[PBEsol+D4] K2Li4PSb (space group Pmm2): hole mass (harmonic mean over directions) = 0.380 m_e, shear modulus (Hill average) = 13.23 GPa, Young's modulus (Hill average) = 32.82 GPa, Poisson's ratio (Hill average) = 0.240, longitudinal speed of sound in a polycrystal = 4.121 km/s
[rMGGAC] monoclinic CdZn₂MgSTe₃ (space group No. 6): hole mass (harmonic mean over directions) = 0.391 m_e